{"compound": "PtRuO4", "space_group": "Cmmm", "method": "r²SCAN", "shear modulus of elasticity [GPa]": 97.0, "modulus of elasticity [GPa]": 259, "Poisson's coefficient ν": 0.34, "density [g/cc]": 9.30, "bulk modulus [GPa]": 259, "universal elastic anisotropy index": 4.5}
{"compound": "MnRhAs2", "space_group": "Pmc21", "method": "r²SCAN", "shear modulus of elasticity [GPa]": 56.3, "modulus of elasticity [GPa]": 140, "Poisson's coefficient ν": 0.25, "density [g/cc]": 8.03, "bulk modulus [GPa]": 92.0, "universal elastic anisotropy index": 0.55}
{"compound": "TaNb4Mn5", "space_group": "P4/mmm", "method": "r²SCAN", "shear modulus of elasticity [GPa]": 110, "modulus of elasticity [GPa]": 286, "Poisson's coefficient ν": 0.30, "density [g/cc]": 9.68, "bulk modulus [GPa]": 236, "universal elastic anisotropy index": 0.68}
{"compound": "Sn5Se5S", "space_group": "C2/m", "method": "r2SCAN+rVV10", "shear modulus of elasticity [GPa]": 22.8, "modulus of elasticity [GPa]": 59.7, "Poisson's coefficient ν": 0.31, "density [g/cc]": 5.82, "bulk modulus [GPa]": 51.0, "universal elastic anisotropy index": 1.7}
{"compound": "RuPO4", "space_group": "Cmcm", "method": "r²SCAN", "shear modulus of elasticity [GPa]": 62.6, "modulus of elasticity [GPa]": 163, "Poisson's coefficient ν": 0.30, "density [g/cc]": 4.97, "bulk modulus [GPa]": 124, "universal elastic anisotropy index": 0.67}
{"compound": "PdCu12Au3", "space_group": "P4/mmm", "method": "r²SCAN", "shear modulus of elasticity [GPa]": 57.6, "modulus of elasticity [GPa]": 155, "Poisson's coefficient ν": 0.34, "density [g/cc]": 11.8, "bulk modulus [GPa]": 164, "universal elastic anisotropy index": 1.1}
{"compound": "V5P2N", "space_group": "Pbam", "method": "r²SCAN", "shear modulus of elasticity [GPa]": 127, "modulus of elasticity [GPa]": 322, "Poisson's coefficient ν": 0.27, "density [g/cc]": 6.01, "bulk modulus [GPa]": 233, "universal elastic anisotropy index": 0.50}
{"compound": "SrAg2Se2", "space_group": "I4/mmm", "method": "r²SCAN", "shear modulus of elasticity [GPa]": 18.2, "modulus of elasticity [GPa]": 49.2, "Poisson's coefficient ν": 0.36, "density [g/cc]": 6.49, "bulk modulus [GPa]": 56.5, "universal elastic anisotropy index": 2.2}